Simulation summary

| Formula | Space group | System | Functional | Remark | Result |
|---|---|---|---|---|---|
| orthorhombic AgBHg2S4 | Pmn2_1 | Ag_Hg defect | HSE06 | - | (+1/-1) charge transition level above the VBM 0.41 eV; (+1/-1) charge transition level below the CBM 1.23 eV |
| baddeleyite (O2Zr) | - | Mg_Zr-Cl_O | PBE0 | the host may rearrange around Cl_O–Mg_Zr(+1) | (+3/+1) charge transition level above the VBM 1.04 eV; (+1/-1) charge transition level above the VBM 1.58 eV |
| Li2Pt(IO3)6 | P3 | interstitial O | r2SCAN with HSE06 band edges | - | (+2/0) charge transition level above the VBM 1.18 eV; (+2/0) charge transition level below the CBM 2.36 eV; (0/-2) charge transition level above the VBM 2.35 eV; (0/-2) charge transition level below the CBM 1.19 eV |
| TlLuTe2 | R-3m | N on Te's site | r2SCAN+rVV10 with HSE06 band edges | - | (0/-1) charge transition level above the VBM 0.01 eV; (0/-1) charge transition level below the CBM 0.95 eV |
| beta-Ga2O3 | - | Ti_Ga-Cl_O | HSE06 | - | (+2/+1) charge transition level above the VBM 2.89 eV; (+2/+1) charge transition level below the CBM 1.29 eV |
| chalcopyrite AlLiTe2 | - | Al_Te defect | HSE06 | further charges may be stable | (-1/-2) charge transition level above the VBM 2.89 eV; (-1/-2) charge transition level below the CBM 0.19 eV |
| rhombohedral Pt2RbS3 | R-3m | Va_Rb defect | r2SCAN with HSE06 band edges | further charges may be stable | (0/-1) charge transition level above the VBM 0.21 eV; (0/-1) charge transition level below the CBM 1.95 eV |
| monoclinic BF2KO | P2_1/c | F_O defect, 4e site (0.2, 0.14, 0.3) | HSE06 | - | (+1/-1) charge transition level above the VBM 5.84 eV; (+1/-1) charge transition level below the CBM 2.27 eV |
| tetragonal ordered ZnTe0.5Se0.5 | I-42d | Te_Zn defect | DD-RSH-CAM | - | (-1/-2) charge transition level above the VBM 2.12 eV; (-1/-2) charge transition level below the CBM 0.68 eV |
| Sr2PO3N | Pnma | N vacancy | HSE06 | - | (+2/+1) charge transition level above the VBM 0.38 eV; (+2/+1) charge transition level below the CBM 4.87 eV |
| low-temperature Ge3Ru2 | - | Al_Ge defect, on the 8d position, fractional coordinates 0.17, 0.07, 0.59 | DD-RSH-CAM | - | (0/-1) charge transition level above the VBM 0.00 eV; (0/-1) charge transition level below the CBM 0.64 eV |
| Si-I | - | Va_Si-P_Si | HSE06 | - | (+1/0) charge transition level above the VBM 0.18 eV; (+1/0) charge transition level below the CBM 0.97 eV; (0/-1) charge transition level above the VBM 0.78 eV; (0/-1) charge transition level below the CBM 0.36 eV |
| h-BN | - | Al_B-Al_B | r2SCAN | Al_B–Al_B(0) has rearranged away from the named sites; Al_B–Al_B(-1) has rearranged away from the named sites | (0/-1) charge transition level above the VBM 3.83 eV |
| Sn5(BF4)F9 | P21/c | In on Sn's site, site 4e at 0.38 0.16 1.0 | r2SCAN+rVV10 with HSE06 band edges | - | (+1/-1) charge transition level above the VBM 1.95 eV; (+1/-1) charge transition level below the CBM 2.98 eV |
| α-O5V2 | Pmmn | Ti_V defect | HSE06 | - | (+2/+1) charge transition level above the VBM 1.35 eV; (+2/+1) charge transition level below the CBM 1.92 eV; (+1/-1) charge transition level above the VBM 1.66 eV; (+1/-1) charge transition level below the CBM 1.60 eV |
| orthorhombic Cd2MgO4Zn | Imma | Al_Mg defect | r2SCAN with HSE06 band edges | further charges may be stable | (+1/0) charge transition level above the VBM 1.92 eV; (+1/0) charge transition level below the CBM 0.01 eV |
| alpha-Al2O3 | - | Zr_Al-Mg_Al | PBE0 | - | (+1/0) charge transition level above the VBM 0.75 eV; (0/-1) charge transition level above the VBM 6.95 eV; (-1/-2) charge transition level above the VBM 8.32 eV |
| o-HfO2 | Pca2_1 | In_Hf defect | r2SCAN | some electrons of In_Hf(-3) may be the host's own; the host may rearrange around In_Hf(-3) | (-1/-3) charge transition level above the VBM 4.83 eV |
| perovskite LaO3Tm | - | Mg_Tm defect | HSE06 | 4f levels left out | (+1/-1) charge transition level above the VBM 0.90 eV; (+1/-1) charge transition level below the CBM 5.55 eV |
| orthorhombic BiO4Sc | Cmmm | Sc_Bi defect | HSE06 | - | (-1/-2) charge transition level above the VBM 1.17 eV; (-1/-2) charge transition level below the CBM 0.58 eV |
| monoclinic AgAlGe2O6 | C2/c | Sr_Ag defect | r2SCAN with HSE06 band edges | - | (+1/-1) charge transition level above the VBM 2.95 eV; (+1/-1) charge transition level below the CBM 0.29 eV |
| orthorhombic Hf2MgO5 | Cmcm | Mg_i defect | HSE06 | further charges may be stable | (+2/0) charge transition level above the VBM 5.43 eV; (+2/0) charge transition level below the CBM 1.02 eV |
| triclinic O12Sr4TiZr3 | P-1 | N_O defect, 2i site at (0.24, 0.73, 0.53) | r2SCAN with HSE06 band edges | - | (+3/+2) charge transition level above the VBM 1.80 eV; (+3/+2) charge transition level below the CBM 2.44 eV |
| γ-Si3N4 | Fd-3m | N vacancy | DD-RSH-CAM | - | (+3/+2) charge transition level above the VBM 1.47 eV; (+3/+2) charge transition level below the CBM 3.92 eV; (+2/+1) charge transition level above the VBM 1.71 eV; (+1/0) charge transition level above the VBM 4.35 eV; (+1/0) charge transition level below the CBM 1.05 eV; (0/-1) charge transition level above the VBM 4.92 eV |
| beta-O3Te | - | C_O defect | r2SCAN with HSE06 band edges | further charges may be stable | (+1/0) charge transition level above the VBM 2.70 eV; (+1/0) charge transition level below the CBM 0.23 eV |
| orthorhombic CsF2H4N | Pnma | Cs_i defect | r2SCAN with HSE06 band edges | - | (+1/0) charge transition level above the VBM 7.60 eV; (+1/0) charge transition level below the CBM 0.12 eV |
| rhombohedral BS | - | F_S defect | HSE06 | - | (+1/0) charge transition level above the VBM 1.09 eV; (+1/0) charge transition level below the CBM 1.86 eV; (0/-1) charge transition level above the VBM 2.06 eV; (0/-1) charge transition level below the CBM 0.89 eV |
| rhombohedral HfS2 | R-3m | Al_Hf defect | HSE06 | further charges may be stable | (+1/-1) charge transition level above the VBM 0.26 eV; (+1/-1) charge transition level below the CBM 1.56 eV |
| Mg2Mo3O8 | P63mc | interstitial Mg | HSE06 | further charges may be stable | (+2/+1) charge transition level above the VBM 1.20 eV; (+2/+1) charge transition level below the CBM 0.70 eV |
| ZnBeSe2 | I-42d | Li on Be's site | r2SCAN with HSE06 band edges | further charges may be stable | (0/-1) charge transition level above the VBM 0.23 eV; (0/-1) charge transition level below the CBM 3.38 eV |
| hexagonal TeZn | P6_3mc | H_i defect | HSE06 | - | (+1/-1) charge transition level above the VBM 1.09 eV; (+1/-1) charge transition level below the CBM 1.23 eV |
| beta-BaF6Zr | - | H_i defect | HSE06 | - | (+1/-1) charge transition level above the VBM 6.28 eV; (+1/-1) charge transition level below the CBM 2.44 eV |